According to TASK, an O vacancy with 2 N in place of 2 O beside it near the interface of orthorhombic HfO2(100) on amorphous SiO2 (0.3 Å from interface 1, on the orthorhombic HfO$_2$ side) (remark: one site in one model; a metastable level in HSE06; the defect moves or rebonds away from this site; includes a wider rearrangement of the stack; the same calculation in HSE06 missed its lab check) has a transition level above valence band of orthorhombic HfO2 (+2/+1) of 1.03 eV, a transition level above valence band of orthorhombic HfO2 (+1/0) of 0.97 eV, a transition level above valence band of orthorhombic HfO2 (0/-1) of 5.43 eV and a transition level above valence band of orthorhombic HfO2 (-1/-2) of 3.84 eV.